DFT results

IrO2 (iridium(IV) oxide) in P42/mnm was studied in LAK, where its N(E) within ~0.2 eV of EF equals 0.514 states/eV per atom.
MgCdPt2In2 in P-4m2 was studied in r²SCAN, where its N(E) within ~0.2 eV of EF equals 0.395 states/eV per atom.
Within HSEsol, SrCuIn3 in I4mm (constrained to the LaCuIn3 lattice) is found to have a N(E) within ~0.2 eV of EF of 0.332 states/eV per atom.
Within r²SCAN, TaIrCu2 in I4/mmm is found to have a N(E) within ~0.2 eV of EF of 0.471 states/eV per atom, a mean Fermi speed of 4.922 10⁵ m/s, an orientationally averaged unscreened plasma frequency of 5.542 eV, a ħω_p,ab of 6.327 eV, a bare c-axis plasma frequency ωp,c of 3.475 eV and a (ρλ)_avg over directions of 10.31 10⁻¹⁶ Ω m².
Within AM05, Ti2GaSb3 in P-4m2 is found to have a N(E) within ~0.2 eV of EF of 0.480 states/eV per atom.
Within AM05, ScLa2 in C2/c is found to have a N(E) within ~0.2 eV of EF of 1.811 states/eV per atom.
Al4BP4Sb in R3m (at 3 GPa) was studied in HSE06, where its N(E) within ~0.2 eV of EF equals 0.055 states/eV per atom.
Pt3Se4Te2 in P3m1 (+0.8% uniaxial strain along [11-20]) was studied in HSE06+D3(BJ), where its N(E) within ~0.2 eV of EF equals 0.238 states/eV per atom, its ΔE vs. the undeformed cell equals 0.614 meV/atom and its uniaxial tensile stress (negative in compression) equals 1.212 GPa.
Within HSE06, Y2HfTi3Ir4 in C222 is found to have a N(E) within ~0.2 eV of EF of 0.734 states/eV per atom.
Within HSE06, anti-rutile dititanium nitride (biaxially strained by -1% in the (110) plane) is found to have a N(E) within ~0.2 eV of EF of 0.341 states/eV per atom, a ΔE vs. the undeformed cell of 4.007 meV/atom and a mean in-plane stress σ∥ (positive = tensile) of -5.507 GPa.
Within HSE06, V2Pd in P4/nmm is found to have a N(E) within ~0.2 eV of EF of 0.618 states/eV per atom.
Within vdW-DF2, Zr2NbTe2 in I4/mmm is found to have a N(E) within ~0.2 eV of EF of 0.635 states/eV per atom.
Ti2NbGeSi5 in C2 was studied in GGA-PBEsol, where its N(E) within ~0.2 eV of EF equals 0.310 states/eV per atom, its G_VRH equals 134.0 GPa, its Young's modulus E in the Hill approximation equals 314.8 GPa, its isotropic Poisson ratio (VRH) equals 0.174, its polycrystalline longitudinal elastic wave velocity vl equals 8.088 km/s and its polycrystalline transverse sound velocity equals 5.080 km/s.
Within HSE06, SrAu2Ga in R-3m is found to have a N(E) within ~0.2 eV of EF of 0.401 states/eV per atom and a mean Fermi speed of 10.26 10⁵ m/s.
Within GGA-PBEsol, IrAl5 in Pmmm (biaxially strained by +0.8% in the (010) plane) is found to have a N(E) within ~0.2 eV of EF of 0.360 states/eV per atom, a ΔE vs. the undeformed cell of 1.245 meV/atom and a mean in-plane stress σ∥ (positive = tensile) of 1.539 GPa.
Ni2CuZn4 in I4/mmm was studied in AM05, where its N(E) within ~0.2 eV of EF equals 0.315 states/eV per atom.
Within r²SCAN, V3C4 in Immm (constrained to the V3B4 lattice) is found to have a N(E) within ~0.2 eV of EF of 0.478 states/eV per atom.
Within GGA-PBEsol, TiAl7 in P2/m (remark: doubtful) is found to have a N(E) within ~0.2 eV of EF of 0.513 states/eV per atom.
Within MS1, BaCaMg in I4mm (biaxially strained by +1% in the (110) plane) is found to have a N(E) within ~0.2 eV of EF of 1.095 states/eV per atom, a mean Fermi speed of 3.284 10⁵ m/s, a ΔE vs. the undeformed cell of 0.716 meV/atom and a mean in-plane stress σ∥ (positive = tensile) of 0.351 GPa.
Within LDA, LaPt4Zn2 in I4/mmm is found to have a N(E) within ~0.2 eV of EF of 0.498 states/eV per atom.
RhAl3 in Cmcm was studied in WC, where its N(E) within ~0.2 eV of EF equals 0.257 states/eV per atom.
Within WC, Cu3Rh2Pt in P3m1 is found to have a N(E) within ~0.2 eV of EF of 1.200 states/eV per atom.
Within GGA-PBEsol, BaScIn2 in P4/mmm is found to have a N(E) within ~0.2 eV of EF of 0.742 states/eV per atom and a mean Fermi speed of 3.839 10⁵ m/s.
Re3Se4Te2 in P-3m1 was studied in HSE06, where its N(E) within ~0.2 eV of EF equals 0.470 states/eV per atom.